Computed values

Crystal; System; Functional; Remark; Result
Si–Si oxidation reaction between the HO2⁻ anion and the Si(OH)3–SiH3 molecular cluster model of silicon in water; 1 further explicit water, etchant at 1 mol/L, multistep oxidation; DLPNO-CCSD(T)/CBS//B3LYP-D4 plus ωB97M-V/SMD solvation; "this method missed its lab check; with so few waters the separated reactants lie too high, so the etchant seems too reactive"; "Gibbs energy barrier at 25 °C (largest rise from the reactants or any minimum reached first) 22.5 kJ/mol; log10 of the Eyring rate per bond in s⁻¹ (25 °C, 1 mol/L of etchant) 8.9"
the aqueous cleavage of the Si-Si bond of Si(OSiH3)(SiH3)2-SiH3 (a cluster model of silicon under its native oxide) by water; 3 further explicit waters, in pure water, associative path; r2SCAN-D4/SMD//B3LYP-D4; "this method missed its lab check; a lower path may exist"; "Gibbs energy barrier at 25 °C (largest rise from the reactants or any minimum reached first) 106.5 kJ/mol; log10 of the Eyring rate per bond in s⁻¹ (25 °C, in pure water) -5.9"
attack of aqueous HF on Si(SiH3)(OH)2–H (molecular model of Si) with Si–H bond rupture; plus 3 explicit H2O, etchant conc. 1 M, proceeding associatively; DLPNO-CCSD(T)/CBS//B3LYP-D4 plus ωB97M-V/SMD solvation; this method missed its lab check; "Gibbs energy barrier at 25 °C (largest rise from the reactants or any minimum reached first) 71.7 kJ/mol; log10 of the Eyring rate per bond in s⁻¹ (25 °C, 1 mol/L of etchant) 0.2"
Si–O bond cleavage in SiF3-OSi(OSiH3)3 (a cluster model of SiO2) by HF together with H3O⁺ in aqueous solution; 3 additional explicit water molecules, 1 M preassociated etchant, alternative associative pathway, not the lowest path found; ωB97M-V/C-PCM//B3LYP-D4; this method missed its lab check; Gibbs energy barrier at 25 °C (largest rise from the reactants or any minimum reached first) 57.8 kJ/mol